r²SCAN predicts that the point defect Sc_Ge in germanium diselenide (GeSe2) (space group I-42d, #122) (1 in every 10 substituted) has a substitution energy E_sub of -1.90 eV.
DFT-LDA gives the point defect Al_Zn in ZnAu2Mg4 (space group R-3m, #166) (1 in every 7 substituted) (remark: doubtful: it includes the strain energy of another functional's geometry) a substitution energy E_sub of 0.14 eV.
r²SCAN gives the point defect W_Sc (next to 3 Si and 3 Te) in Sc8Si3Te4Se (space group R-3m, #166) (1 in every 16 substituted) a substitution energy E_sub of 3.73 eV.
MACE-MPA-0 (machine-learned potential) predicts that the point defect Ca_Y in NiRuY2 (space group P4/mmm, #123) (1 in every 16 substituted) has a substitution energy E_sub of 1.06 eV.
r2SCAN+rVV10 gives the point defect In_Au in AuBaGe (space group P213, #198) (1 in every 8 substituted) a substitution energy E_sub of 0.73 eV.
PET-OMAD-S (machine-learned potential) predicts that the point defect Cu_Mo in beta-molybdenum disilicide (1 in every 9 substituted) has a substitution energy E_sub of 3.30 eV.
MACE-MPA-0 (machine-learned potential) gives substitutional vanadium on the Cr site (site 3 of 3) in Rh6MnCr5 (space group Cmmm, #65) (1 in every 15 substituted) (remark: not the ground state) a substitution energy E_sub of -0.68 eV.
optPBE-vdW predicts that Ru substituting for Sn in Ta3Sn (space group Pm-3n) (1 in 8) (remark: doubtful: it includes the strain energy of another functional's geometry) has a substitution energy E_sub of -0.65 eV.
HSE gives the point defect N_O in YFrO2 (space group P63/mmc, #194) (1 in every 16 substituted) (remark: doubtful: it includes the strain energy of another functional's geometry) a substitution energy E_sub of 5.51 eV.
PET-MAD-S 1.6+D3(BJ) (machine-learned potential) predicts that the point defect Ag_Cu in chalcopyrite copper indium telluride (1 in every 8 substituted) has a substitution energy E_sub of 0.05 eV.
HSE predicts that the point defect Ni_Cu (4-fold site) in Cu7SrO12 (space group Im-3, #204) (1 in every 14 substituted) (remark: doubtful: it includes the strain energy of another functional's geometry) has a substitution energy E_sub of -1.50 eV.
MACE-MPA-0 (machine-learned potential) predicts that the point defect Se_Te (next to 3 Ag and 1 Te) in Ag2Te2S (space group P-1, #2) (1 in every 12 substituted) has a substitution energy E_sub of 0.02 eV.
GGA-PBEsol gives the point defect Sb_Au in AuHf2N (space group P63/mmc, #194) (1 in every 8 substituted) a substitution energy E_sub of -0.05 eV.
r²SCAN predicts that the point defect Se_Te (site 3 of 3) in zirconium tritelluride (ZrTe3) (space group P21/m, #11) (1 in every 24 substituted) (remark: doubtful: it includes the strain energy of another functional's geometry) has a substitution energy E_sub of -0.34 eV.
r²SCAN gives the point defect Si_P (site 2 of 3) in Al5GaP6 (space group P31m, #157) (1 in every 18 substituted) a substitution energy E_sub of 3.05 eV.
GGA-PBEsol gives Ga substituting for Co in Sr2CoGe2O7 (space group P-421m) (1 in 4) a substitution energy E_sub of -1.72 eV.